compound; space group; method; remark; ΔE relative to the P-3m1 ordered structure (10% unlike pairs) [meV per atom]
Br1 H1 I1 Lu1; P3m1, #156; r²SCAN; doubtful: it includes the strain energy of another functional's geometry; 0.095